1. CO adsorbed on Rh(111) with an Cl precoverage of 3.0 nm⁻², 1.01 nm² cell: RPBE//rev-vdW-DF2 (remark: the same calculation in rev-vdW-DF2 missed its lab check on clean surfaces) chemisorption or physisorption energy (negative if bound) -1.55 eV, adsorption energy penalty vs. the clean surface (positive = weaker binding) 0.04 eV